[r2SCAN] SrN2O6 [No. 205], (111) face, top layer 3 O, then 3 O and 3 N, from the bulk band edges: ionization potential (IP) = 8.81 eV
[HSE06] SnCa2Se3 [No. 71], (103) face, top layer SnCa2Se3, then SnCa2Se3, from the bulk band edges: ionization potential (IP) = 4.08 eV
[r²SCAN+rVV10] In2SrSe4 [No. 70], (001) face, top layer half a layer of Se, then 2 Sr, 2 Se, In, In, 4 Se, In, In, 2 Se, 2 Sr, 2 Se and In, from the bulk band edges: ionization potential (IP) = 5.43 eV
[r2SCAN] ZrSrO3 [No. 63], (001) face, top layer O, then Zr2O2, from the bulk band edges: ionization potential (IP) = 5.82 eV
[HSE06] Gd2V2O7 [C2], (001) surface, ending in V over O, from the bulk band edges: ionization potential (IP) = 5.04 eV
[HSE06] Pr3NS3 [No. 62], (100) face, top layer S, then Pr, from the bulk band edges (remark: 4f levels left out): ionization potential (IP) = 5.24 eV
[HSE06] Be4Te3Se [No. 115], (001) face, top layer half a layer of Be, then Te, Be, Te, Be and Te, from the bulk band edges: ionization potential (IP) = 5.48 eV
[HSE06] LaAu2(SO4)4 [C2/m], (10-1) surface, ending in 2 O over 2 O, 2 O and 2 S, from the bulk band edges: ionization potential (IP) = 8.01 eV